Simulation summary

Within r²SCAN, monoclinic Cr1 Mo1 Si4 (C2/m) is found to have an unscreened intraband plasma energy of 1.68 eV, a smallest principal value of unscreened ħω_p of 1.53 eV, an interband transition threshold of 0.36 eV, an absorptance averaged over the solar spectrum in the opaque limit of 55 %, a visible light transmittance of a 10 nm film of 26 % and a spectral width of the indefinite-permittivity range of 0.00 eV. Within r²SCAN, monoclinic Cu2 Ge4 Sc3 (C2/m) is found to have an unscreened intraband plasma energy of 3.22 eV, a smallest principal value of unscreened ħω_p of 2.68 eV, a lowest plasmon energy ħω_pl of 16.21 eV, an absorptance averaged over the solar spectrum in the opaque limit of 47 %, a visible light transmittance of a 10 nm film of 21 % and a spectral width of the indefinite-permittivity range of 0.00 eV. Within r²SCAN, trigonal Ag3 La4 Zn2 (P-3m1) is found to have an unscreened intraband plasma energy of 3.07 eV, a smallest principal value of unscreened ħω_p of 2.58 eV, a lowest plasmon energy ħω_pl of 11.15 eV, a plasmonic quality factor −ε_1/ε_2 at 633 nm of 0.46, an absorptance averaged over the solar spectrum in the opaque limit of 38 % and a visible light transmittance of a 10 nm film of 27 %. Within r²SCAN, rhombohedral P1 Sc2 Sn1 (R-3m) is found to have an unscreened intraband plasma energy of 3.63 eV, a smallest principal value of unscreened ħω_p of 2.28 eV, a lowest plasmon energy ħω_pl of 15.86 eV, an absorptance averaged over the solar spectrum in the opaque limit of 47 %, a visible light transmittance of a 10 nm film of 31 % and a spectral width of the indefinite-permittivity range of 0.00 eV.